Task: estimate the PBEsol result for cubic MgTe (space group No. 216) (external pressure of 3 GPa).
Answer: hole mass (harmonic mean over directions) 0.406 m_e

Q: What does r2SCAN+rVV10 give for triclinic MnSeSN3Cl2 (space group No. 2)?
A: The hole mass (harmonic mean over directions) is 1.678 m_e and the largest spin moment on one atom is 2.522 μB.

Q: What does r2SCAN give for tetragonal Sr3Ge2O7 (space group No. 139) (+3% strain along the [110] axis, no transverse cell relaxation)?
A: The hole mass (harmonic mean over directions) is 1.499 m_e, the energy relative to the unstrained cell is 9.130 meV/atom and the uniaxial stress, positive in tension is 8.139 GPa.

Task: estimate the r2SCAN+D3(BJ) result for monoclinic C28H16N2 (space group No. 15) ([010], [001] shear strain component = +3.6%) (remark: doubtful).
Answer: hole mass (harmonic mean over directions) 4.813 m_e

Q: What does PBEsol give for orthorhombic CdZn3Se3Te (space group No. 44)?
A: The hole mass (harmonic mean over directions) is 0.190 m_e.

Q: What does mBEEF give for rhombohedral AlCuS2 (space group No. 166) (fixed ScCuS2 cell) (remark: doubtful)?
A: The hole mass (harmonic mean over directions) is 1.006 m_e.
Measurements on unstrained AlCuS2 (I-42d) find a hole mass of 1.1 m_e (single crystal, heavy holes, topmost valence band V1, from exciton translation mass 1.0-1.3, exciton reflectivity analysis).

Task: estimate the PBEsol result for tetragonal K2CdTiO4 (space group No. 82) ([001], [110] shear strain component = +1.12%) (remark: doubtful).
Answer: hole mass (harmonic mean over directions) 5.748 m_e

Task: estimate the LDA result for monoclinic CoI3 (space group No. 12) (+1.6% strain applied along the [010] axis).
Answer: hole mass (harmonic mean over directions) 1.325 m_e, energy relative to the unstrained cell 1.498 meV/atom and uniaxial stress, positive in tension 1.081 GPa

Q: What does PBEsol give for monoclinic Mg3CdZn2S6 (space group No. 8)?
A: The hole mass (harmonic mean over directions) is 0.620 m_e.

Q: What does LDA give for rhombohedral Sr3V2O8 (space group No. 166) (+2% equibiaxial strain in (10-10))?
A: The hole mass (harmonic mean over directions) is 1.984 m_e.

Q: What does PBEsol give for orthorhombic K2SiAs2 (space group No. 72)?
A: The hole mass (harmonic mean over directions) is 0.823 m_e, the shear modulus (Hill average) is 11.14 GPa, the Young's modulus (Hill average) is 28.77 GPa, the Poisson's ratio (Hill average) is 0.291 and the longitudinal speed of sound in a polycrystal is 3.599 km/s.

Task: estimate the mBEEF result for rhombohedral RbLi2AsCl6 (space group No. 148) (remark: doubtful).
Answer: hole mass (harmonic mean over directions) 5.226 m_e